formula  case  method  remark  reaction energy per added molecule (on going from 3.54 to 4.04 per nm², negative if favourable) [eV]  reaction energy per added molecule (on going from 4.04 to 4.72 per nm², negative if favourable) [eV]
bare W(110)  ordered monolayer of the carboxylic acid C12H25NO2 (R-COOH → RCOO* + ½ H2, R = 11-aminoundecyl)  r2SCAN+rVV10 on rev-vdW-DF2 geometries  not checked against measurements; a small difference, which magnifies errors; at one density or more, a carboxylate has bent over, and binds through its carbon too  -2.6  -3.9